First-principles data

With LDA (VWN), we obtain for KBa₃ in Fm3̄m, #225 (remark: doubtful: it includes the strain energy of another functional's geometry) a mixing energy relative to K and Ba in the Im3̄m structure of 127.3 meV per atom.

With DFT-PBE, we obtain for a neutral Sn vacancy in A15 Nb3Sn in Pm-3n (32-atom cell) a density of states N(E) averaged over approximately E_F ± 0.4 eV of 1.207 states/eV per atom.

Calculations on C substituting for N in InGaAl2N4 in P-42m (1 in 16) with DFT-PBEsol yield a net spin magnetization integrated over the cell of 1 μ_B and a largest local magnetic moment (spin contribution) of 0.302 μ_B.

With DFT (LDA), we obtain for the (112̄0) facet of GaAlN₂ in P3m1, #156 (slab thickness = 7.9 Å) a VBM depth below vacuum of 6.0 eV.

Calculations on a two-dimensional crystal of In₃AlGa₂S₃Se₃ with DFT-PBEsol (remark: doubtful: the cell and its end members may not have kept one structure) yield a mixing energy relative to isostructural InGaSSe and InAlSSe sheets of -1.606 meV per atom.

With PBE+D3(BJ), we obtain for NbOBrI in C2, #5 an effective mass of electrons of 0.84 m0.

Calculations on a neutral N vacancy (next to 5 Ta) in TaNbN2 in Pm (24-atom cell, from the pure elements) with PET-MAD-S 1.6 (machine-learned potential) yield a ΔE_f of 2.8 eV.

Calculations on a neutral Ni vacancy (V_Ni) in CoNiSi₄ in R3̄m, #166 (24 atoms per supercell, pure elements as reference) with PET-OMat-S (machine-learned potential) yield a ΔE_f of 2.7 eV.

With DFT-PBEsol, we obtain for the (10-10) surface of HfCr2 in P63/mmc (8.6 Å film) a vacuum work function of 3.8 eV.

With DFT (LDA), we obtain for the (11-20) surface of Pb5S3SeTe in R3m (6.4 Å film) an electron affinity χ of 4.2 eV.

Calculations on I substituting for Te in TaMoSe3Te in P3m1 (1 in 4) with DFT-PBE (remark: doubtful: it includes the strain energy of another functional's geometry) yield a substitution energy E_sub of -0.5 eV.

With DFT (LDA), we obtain for a neutral Li vacancy (V_Li) in LiRh in P6̄m2, #187 (simulation box of 36 atoms) (remark: doubtful) a density of states N(E) averaged over approximately E_F ± 0.4 eV of 0.718 states/eV per atom.